First-principles data

ωB97X-D3(BJ) gives gaseous HfCl2Br2⁺ (doublet, cation of: dibromodichlorohafnium) a zero-point vibrational energy of 0.109 eV, a lowest harmonic vibrational wavenumber of 52 cm⁻¹ and a maximum harmonic wavenumber ν̃_max of 447 cm⁻¹.